Calculated properties

La1 O4 Pd3 in Pm-3n, no. 223
functional: HSE06
theoretical band gap: 0.00 eV